KLaC$_4$ (C2, No. 5), neutral lanthanum vacancy ($\mathrm{V_{La}}$), 24-atom host supercell by LDA → computed width of the largest electronic gap close to E$_F$ 2.114 eV, computed E$_{LUMO}$ − E$_{HOMO}$ 0.000 eV
CdZnSeTe (R3m, No. 160), (11$\bar{2}$0) surface plane, film thickness 6.6 Å by PBE → valence band maximum below the vacuum level 5.47 eV
GeSiCSn (P3m1, No. 156), (11$\bar{2}$0) surface plane, film thickness 3.7 Å by PBEsol → γ$_{surf}$ 0.85 J/m²
ordered PtTe$_{1.75}$S$_{0.25}$ (P3, No. 143), selenium replacing tellurium ($\mathrm{Se_{Te}}$) (site 2 of 3), substituted fraction x = 1/21 by rVV10 → average DOS within approximately ±0.4 eV of the Fermi level 0.407 states/eV per atom
ordered Cd$_{0.5}$Hg$_{0.5}$Br$_2$ (P$\bar{4}$m2, No. 115), tellurium replacing bromine ($\mathrm{Te_{Br}}$) (next to 2 Hg), doped at 1 in 16, biaxially strained by +0.75% in the (001) plane by PBE+D3(BJ) → ΔE$_{sub}$ 1.65 eV
ordered Si$_{2.5}$Ge$_{0.5}$N$_4$ (Pm, No. 6), carbon replacing nitrogen ($\mathrm{C_{N}}$) (site 5 of 8), substituted fraction x = 1/16 by PBE+D3 (remark: doubtful: it includes the strain energy of another functional's geometry) → ΔE$_{sub}$ 3.40 eV
alpha-germanium telluride (R3m, No. 160), (11$\bar{2}$0) surface plane, film thickness 4.2 Å by PET-MAD-S 1.6 (machine-learned potential) → γ$_{surf}$ 0.21 J/m²
LaCu$_2$InO$_4$ (C2/m, No. 12), (010) surface plane, film thickness 7.3 Å by PBE → mean distance to the closest neighbouring atom 1.921 Å, z$_{max}$ − z$_{min}$ of the slab's atomic positions 5.458 Å, minimum atomic pair distance r$_{min}$ 1.812 Å